Relaxed structures from a DFT study of Hf(NH3)Br2 adsorbed on Hf/N-terminated HfN(100)

They can include metastable forms and reference structures, such as a clean host or a free molecule. Learned potentials proposed many of the starting structures, and made any amorphous part.

A slab (Br2H3Hf41N41), relaxed in rev-vdW-DF2 with the first 40 atoms held:
87
Lattice="10.1277 0 0 0 10.1277 0 0 0 25" pbc="T T F"
N 0.01 0 6
Hf 5.074 0 6
N 3.048 1.013 6
Hf 8.112 1.013 6
Hf 1.023 2.026 6
N 6.087 2.026 6
Hf 4.061 3.038 6
N 9.125 3.038 6
N 2.035 4.051 6
Hf 7.099 4.051 6
Hf 0.01 5.064 6
N 5.074 5.064 6
Hf 3.048 6.077 6
N 8.112 6.077 6
N 1.023 7.089 6
Hf 6.087 7.089 6
N 4.061 8.102 6
Hf 9.125 8.102 6
Hf 2.035 9.115 6
N 7.099 9.115 6
Hf 0.01 0 8.265
N 5.074 0 8.265
Hf 3.048 1.013 8.265
N 8.112 1.013 8.265
N 1.023 2.026 8.265
Hf 6.087 2.026 8.265
N 4.061 3.038 8.265
Hf 9.125 3.038 8.265
Hf 2.035 4.051 8.265
N 7.099 4.051 8.265
N 0.01 5.064 8.265
Hf 5.074 5.064 8.265
N 3.048 6.077 8.265
Hf 8.112 6.077 8.265
Hf 1.023 7.089 8.265
N 6.087 7.089 8.265
Hf 4.061 8.102 8.265
N 9.125 8.102 8.265
N 2.035 9.115 8.265
Hf 7.099 9.115 8.265
Hf 8.108 0.999 10.516
Hf 1.023 2.025 10.523
Hf 4.066 3.052 10.515
Hf 7.095 4.079 10.518
Hf 0 5.071 10.518
Hf 3.073 6.086 10.522
Hf 9.102 8.095 10.52
Hf 2.047 9.107 10.518
Hf 5.078 10.098 10.52
N 3.056 1.013 10.56
N 6.087 2.025 10.558
N 9.117 3.038 10.56
N 2.035 4.058 10.556
N 5.076 5.066 10.559
N 8.111 6.081 10.585
N 1.023 7.089 10.567
Hf 6.085 7.09 10.649
N 4.062 8.098 10.578
N 7.096 9.114 10.558
N 0.011 10.121 10.555
Hf 0.016 0.006 12.698
Hf 3.037 1.021 12.702
Hf 6.088 2.025 12.692
Hf 9.137 3.029 12.702
Hf 2.03 4.045 12.698
Hf 1.023 7.089 12.71
N 5.061 0.037 12.787
N 8.126 1.041 12.788
N 4.05 3.01 12.788
N 7.116 4.018 12.787
Hf 5.061 5.033 12.807
N 3.014 6.064 12.79
Hf 8.147 6.057 12.827
N 6.088 7.089 12.836
Hf 4.026 8.121 12.839
N 9.16 8.11 12.791
Hf 7.12 9.143 12.806
N 1.024 2.025 12.853
N 0.019 5.061 12.857
N 2.026 9.117 12.857
Hf 6.027 7.12 14.988
Br 4.979 4.75 15.577
Br 7.285 9.384 15.576
N 5.396 7.432 17.278
H 4.513 6.952 17.477
H 5.277 8.427 17.492
H 6.1 7.059 17.927

A slab (Br2H3Hf41N41), relaxed in rev-vdW-DF2 with the first 40 atoms held:
87
Lattice="10.1277 0 0 0 10.1277 0 0 0 25" pbc="T T F"
N 0.01 0 6
Hf 5.074 0 6
N 3.048 1.013 6
Hf 8.112 1.013 6
Hf 1.023 2.026 6
N 6.087 2.026 6
Hf 4.061 3.038 6
N 9.125 3.038 6
N 2.035 4.051 6
Hf 7.099 4.051 6
Hf 0.01 5.064 6
N 5.074 5.064 6
Hf 3.048 6.077 6
N 8.112 6.077 6
N 1.023 7.089 6
Hf 6.087 7.089 6
N 4.061 8.102 6
Hf 9.125 8.102 6
Hf 2.035 9.115 6
N 7.099 9.115 6
Hf 0.01 0 8.265
N 5.074 0 8.265
Hf 3.048 1.013 8.265
N 8.112 1.013 8.265
N 1.023 2.026 8.265
Hf 6.087 2.026 8.265
N 4.061 3.038 8.265
Hf 9.125 3.038 8.265
Hf 2.035 4.051 8.265
N 7.099 4.051 8.265
N 0.01 5.064 8.265
Hf 5.074 5.064 8.265
N 3.048 6.077 8.265
Hf 8.112 6.077 8.265
Hf 1.023 7.089 8.265
N 6.087 7.089 8.265
Hf 4.061 8.102 8.265
N 9.125 8.102 8.265
N 2.035 9.115 8.265
Hf 7.099 9.115 8.265
Hf 5.078 0.013 10.515
Hf 8.108 1.04 10.518
Hf 1.013 2.032 10.518
Hf 4.086 3.047 10.522
Hf 10.115 5.056 10.52
Hf 3.06 6.069 10.518
Hf 6.091 7.06 10.52
Hf 9.121 8.088 10.515
Hf 2.036 9.114 10.524
N 0.003 -0.001 10.56
N 3.048 1.02 10.556
N 6.089 2.027 10.559
N 9.124 3.043 10.585
N 2.036 4.051 10.568
Hf 7.098 4.052 10.648
N 5.075 5.06 10.58
N 8.11 6.075 10.558
N 1.024 7.082 10.555
N 4.069 8.103 10.56
N 7.1 9.114 10.559
Hf 3.043 1.006 12.698
Hf 2.036 4.051 12.71
Hf 1.029 7.095 12.698
Hf 4.05 8.11 12.702
Hf 7.1 9.114 12.692
Hf 0.023 10.119 12.702
N 8.129 0.979 12.787
Hf 6.074 1.995 12.807
N 4.027 3.026 12.79
Hf 9.159 3.02 12.829
N 7.101 4.051 12.835
N 0.045 5.071 12.79
Hf 5.041 5.082 12.84
Hf 8.132 6.104 12.807
N 6.074 7.126 12.787
N 9.138 8.13 12.787
N 5.063 10.099 12.787
N 1.032 2.023 12.857
N 3.04 6.079 12.857
N 2.037 9.114 12.854
Hf 7.051 4.075 14.991
Br 5.989 1.708 15.574
Br 8.298 6.348 15.574
N 6.534 4.334 17.318
H 5.681 3.825 17.571
H 6.405 5.321 17.558
H 7.294 3.972 17.908

A slab (Br2H3Hf41N41), relaxed in rev-vdW-DF2 with the first 40 atoms held:
87
Lattice="10.1277 0 0 0 10.1277 0 0 0 25" pbc="T T F"
N 0.01 0 6
Hf 5.074 0 6
N 3.048 1.013 6
Hf 8.112 1.013 6
Hf 1.023 2.026 6
N 6.087 2.026 6
Hf 4.061 3.038 6
N 9.125 3.038 6
N 2.035 4.051 6
Hf 7.099 4.051 6
Hf 0.01 5.064 6
N 5.074 5.064 6
Hf 3.048 6.077 6
N 8.112 6.077 6
N 1.023 7.089 6
Hf 6.087 7.089 6
N 4.061 8.102 6
Hf 9.125 8.102 6
Hf 2.035 9.115 6
N 7.099 9.115 6
Hf 0.01 0 8.265
N 5.074 0 8.265
Hf 3.048 1.013 8.265
N 8.112 1.013 8.265
N 1.023 2.026 8.265
Hf 6.087 2.026 8.265
N 4.061 3.038 8.265
Hf 9.125 3.038 8.265
Hf 2.035 4.051 8.265
N 7.099 4.051 8.265
N 0.01 5.064 8.265
Hf 5.074 5.064 8.265
N 3.048 6.077 8.265
Hf 8.112 6.077 8.265
Hf 1.023 7.089 8.265
N 6.087 7.089 8.265
Hf 4.061 8.102 8.265
N 9.125 8.102 8.265
N 2.035 9.115 8.265
Hf 7.099 9.115 8.265
Hf 5.064 0.006 10.521
Hf 8.143 1.019 10.524
Hf 4.036 3.031 10.513
Hf 7.118 4.04 10.513
Hf 0.023 5.034 10.519
Hf 3.042 6.066 10.517
Hf 6.081 7.094 10.52
Hf 9.134 8.119 10.521
Hf 2.032 9.143 10.521
N 3.046 1.016 10.589
Hf 1.017 2.025 10.647
N 6.09 2.026 10.566
N 9.125 3.037 10.567
N 2.034 4.048 10.587
N 5.08 5.056 10.558
N 8.118 6.081 10.561
N 1.023 7.087 10.568
N 4.051 8.106 10.559
N 7.102 9.121 10.559
N 0.015 10.125 10.568
Hf 6.094 2.029 12.704
Hf 5.082 5.076 12.698
Hf 8.106 6.08 12.698
Hf 1.026 7.09 12.707
Hf 4.07 8.096 12.705
Hf 7.093 9.108 12.702
N 5.087 0.002 12.849
Hf 3.089 1.01 12.841
N 8.084 1.001 12.79
N 1.02 2.022 12.822
N 4.116 3.058 12.763
Hf 9.1 3.062 12.835
Hf 2.07 4.075 12.84
N 7.07 4.065 12.789
N 10.126 5.101 12.778
N 3.055 6.086 12.849
N 6.093 7.091 12.849
N 9.113 8.069 12.794
N 2.05 9.079 12.779
Hf -0.001 10.091 12.836
Hf 1.078 2.047 14.949
Br 8.865 3.276 15.615
Br 10.077 9.789 15.618
N 1.863 2.335 17.157
H 2.703 1.76 17.285
H 2.153 3.312 17.272
H 1.197 2.106 17.905
